Calculated properties

CaTmNiGe3 (space group Pmmn)
functional: r²SCAN
calculated density: 6.93 g/cm³
formation energy with respect to competing phases: 39 meV atom⁻¹
electronic density of states at the Fermi level N(EF): 0.48 per eV per atom